Calculated properties

Calculations on interstitial H in amorphous InGaZnO4 (cooled at 3 K/ps) (168-atom sample no. 8, Fermi level at the conduction band minimum, against ½H2) with HISS (remark: a learned potential made the glass; not checked against measurements; includes a lasting rearrangement of the glass) yield a most-stable-site formation energy (charge -1, OH plus two adjacent trapped electrons) of 0.42 eV.

Calculations on interstitial H in amorphous In-Ga oxide (In:Ga = 1:5) (180-atom sample no. 5, Fermi level at the conduction band minimum, against ½H2) with HISS (remark: a learned potential made the glass; not checked against measurements) yield a defect formation energy at the lowest-energy site, q = +1 of -0.26 eV and a formation energy at the most stable site in charge state -1 (hydride only at charge -1) of -0.09 eV.

With HSE06, we obtain for interstitial H in amorphous In-Ga oxide (In:Ga = 3:1) (180-atom sample no. 3, Fermi level at the conduction band minimum, against ½H2) (remark: a learned potential made the glass; not checked against measurements) a defect formation energy at the lowest-energy site, q = +1 of -1.36 eV, a formation energy at the most stable site in charge state -1 (hydride only at charge -1) of 1.23 eV and a most-stable-site formation energy (charge -1, OH plus two adjacent trapped electrons) of 0.66 eV.

With HSE06 (relaxed in HSE06), we obtain for amorphous indium gallium zinc oxide (In:Ga:Zn = 2:1:2 in atomic ratio) with interstitial hydrogen (Δμ = 0 relative to ½H₂, EF = CBM, sample 1 with 161 atoms) (remark: a learned potential made the glass; not checked against measurements; includes a lasting rearrangement of the glass) a most-stable-site formation energy (charge -1, OH plus two adjacent trapped electrons) of 0.27 eV.